Simulation summary

At the DFT-HSE06 level, a native P interstitial (P_i) in zinc-blende GaP (charge 0, spin 1/2, about Cs symmetry, nucleus: P with 1 P at 2.10 Å and 3 Ga at 2.31 to 2.41 Å, 2.1 Å from the atom with the most spin) (remark: the isotropic part lacks core polarization) shows a weakest principal phosphorus-31 hyperfine coupling of -42.0 MHz, a middle principal phosphorus-31 HFC value by magnitude of -52.3 MHz and a largest-magnitude principal value of the ³¹P hyperfine tensor of 112 MHz.